Computed values

tetragonal Ag₂BeSiTe₄ (I4̄)
functional: HSE
calculated energy band gap: 1.7 eV